Calculated properties

compound, system, theory, remark, result
bare Pt(111), "ordered monolayer of the phosphonic acid C11H23O3P (R-PO(OH)2 → RPO3H* + ½ H2, R = undec-10-enyl)", BEEF-vdW on rev-vdW-DF2 geometries, "not checked against measurements; a small difference, which magnifies errors", ΔE_rxn per additional molecule for a coverage change from 3.75 to 4.28 nm⁻² (exothermic if negative) -0.4 eV
hydrogen-terminated germanium (111) with one Ge-H bond per top-layer atom, "etch step (*Ge)3GeH + MeOH(g) → (*Ge)3Ge(OCH3) + H2(g) (MeOH replacing H), periodic slab with a lateral area of 1.25 nm²", r2SCAN+rVV10, -, Ge–O distance of the newly created bond at the product geometry 1.80 Å